{"formula": "Ca3C3Se", "sg": "P1", "case": "at 600 K", "xc": "r2SCAN", "κph ∥ a [W/(m·K)]": 1.6, "κph ∥ b [W/(m·K)]": 1.6, "κ_lat (c axis) [W/(m·K)]": 1.7}
{"formula": "Rb3GaO3", "sg": "C2/m", "case": "at 300 K", "xc": "r2SCAN", "phonon thermal conductivity [W/(m·K)]": 1.0, "lattice contribution to thermal conductivity in the isotopically pure limit [W/(m·K)]": 1.0, "lattice thermal conductivity at a crystallite size of 100 nm [W/(m·K)]": 0.91, "lattice contribution to the thermal diffusivity [mm²/s]": 0.56, "volumetric heat capacity at constant volume [MJ/(m³ K)]": 1.82, "anharmonic phonon linewidth as a percentage of phonon frequency (weighted by heat capacity)": 6.0}